DFT results

a free-standing (-111) film of 6 cation layers cut from monoclinic (P21/c) HfO2, bare, doped with 2 Sc for Hf and 1 O vacancy per 44 Å² cell, dopants in the outermost cation layer | LDA on r2SCAN+rVV10 geometries (remark: the same calculation in r2SCAN+rVV10 missed its lab check) | segregation energy from the film's middle (negative if favorable): -0.758 eV per Sc